crystal	space group	case	functional	remark	result
hydroxyl-covered monoclinic HfO2(-111) with OH densities of 2.3 nm⁻² (terminal) and 2.3 nm⁻² (bridging)	-	C atom (bonded to 3 H and Al; C-Al 1.98 Å) of intact adsorbed AlMe2Cl, surface coverage 0.76 nm⁻²	HSE06 ΔSCF on r²SCAN+rVV10 geometries	its lab check passed, but had no case like this	binding energy E_b of the carbon 1s level with respect to the vacuum level of the surface without adsorbates (calibrated to one measured line) 288.38 eV
interfacial Th in the Ir(111)/N-TaN(0001) coincidence interface (N-terminated TaN, WC structure type)	-	substitution at the most compressed Ir site, coverage one solute per 1.02 nm², 16 and 13 surface cells matched, relative rotation 13.9°, TaN strained 2.7% and 2.7%	DFT (r2SCAN)	not checked against measurements; an idealized interface, with no sites tried inside the TaN; the solute relaxes over 1 Å off that site	segregation energy relative to a substitutional site in bulk Ir (negative = favorable segregation) -2.89 eV
bare Rh(111) slab	-	F atom (in F3S; bonded to S; one of 3 alike) of reacted SF6 (split into F3S (on Rh) and 3 × F (on Rh)), surface coverage 1.01 nm⁻²	r²SCAN ΔSCF on r²SCAN+rVV10 geometries	not checked against measurements; other products may be lower	F 1s XPS chemical shift referenced to F bonded to S in the free SF6 molecule after addition of the adsorbate-free surface's work function -3.77 eV; F 1s binding-energy shift excluding final-state relaxation, relative to F bound to S in gaseous SF6 and aligned to the vacuum level by adding the adsorbate-free work function -0.41 eV; final-state contribution to the F 1s core-level shift relative to F bonded to S in gas-phase SF6, with the work function of the adsorbate-free surface added -3.36 eV
a shorted capacitor of polar (Pca21) ZrO2 (111) between N-ended MoN(0001) electrodes	-	6 cation planes thick, NiAs-type MoN strained to fit the film, abrupt single-domain model, polarization counted from cubic fluorite	LDA on r²SCAN+rVV10 geometries	not checked against measurements; an electrode reconstructed; the film became distorted at an interface	internal electric field along the film normal (positive along the polarization) -1.7 MV/cm
Si dangling bond, Si_3 backbonds, near the SiO2/Si0.75Ge0.25(001) interface with Si0.75Ge0.25 pseudomorphic to Si	-	0.8 Å into the Si0.75Ge0.25 from interface 2, total charge 0, reaction: Si• + H2O → Si-OH + H	RPBE	one path at one site in one model; the bonds that change differ from those named; the released atom ends up bonded, not free; not checked against measurements	activation energy of the reverse reaction 0.80 eV
indium gallium oxide (amorphous, 1 In per 1 Ga)	-	O atom (bonded to 1 In and 2 Ga; 3.48 Å from the defect) at interstitial H (charge +1; as a hydroxyl; nearest metals In at 2.6 Å, In at 2.7 Å, Ga at 2.8 Å, In at 2.8 Å and Ga at 2.9 Å)	DFT (r2SCAN)	such values missed their lab check; a learned potential made the glass	¹⁷O quadrupolar coupling constant C_Q 6.16 MHz; asymmetry parameter of the nuclear quadrupole interaction 0.37
H-saturated Si(001)-(2×1) surface	-	reaction GeH3SiH3(g) + H* → GeH3* + SiH4(g) (exchange with a surface group; the molecule's Ge atom gives one of its own H atoms to the leaving group, and takes the surface's) at a surface Ge atom next to Ge, simulation box cross-sectional area: 2.36 nm2	transition-state theory on HSE06-D3(BJ)//r²SCAN+rVV10 with a CCSD(T) cluster correction	not checked against measurements	log10 of the reaction rate per free site (s⁻¹) from the gas phase at 1 Torr and 400 °C -7.1; log10 of the reaction rate per free site (s⁻¹) from the gas phase at 1 Torr and 600 °C -4.8; log10 of the reaction rate per free site (s⁻¹) from the gas phase at 1 Torr and 800 °C -3.3; log10 of the reaction rate per free site (s⁻¹) from the gas phase at 1 Torr and 1000 °C -2.2; log10 of the rate constant (s⁻¹) for reaction from the adsorbed state at 400 °C 0.7; log10 of the rate constant (s⁻¹) for reaction from the adsorbed state at 600 °C 3.7
copper dialuminide (CuAl2)	No. 140	O at an interstitial site, ground-state configuration, O adjacent to 4 Al	DFT (r2SCAN)	rough, from a coarse k-mesh	trace of the relaxation volume tensor 5.5 Å^3